Computed values

## Fe2Co7Al3 (Immm)
DFT (PBEsol) results
spin polarisation near the Fermi level: -32.67 %
shear modulus (Hill average): 102.4 GPa
Young's modulus (Hill average): 263.5 GPa
highest zone-centre vibration of the computed cell: 374.7 cm⁻¹
largest spin moment on one atom: 2.702 μB
energy of mixing from Fe3Al and Co3Al in the Fm-3m structure: -94.22 meV/atom

## MnCu2Al Heusler alloy (Fm-3m), (110)-oriented surface, 6.2 Å film
DFT-LDA results
remark: doubtful
spin polarisation near the Fermi level: -21.46 %

## spinel Mg2VO4, Pd atom occupying a vanadium lattice site, 1 in 4
DFT (PBEsol) results
spin polarisation near the Fermi level: 27.97 %

## TaMn4Zn (F-43m), neutral Mn-on-Zn antisite defect, 24-atom cell
HSE06 hybrid DFT results
spin polarisation near the Fermi level: -36.74 %
largest spin moment on one atom: 3.873 μB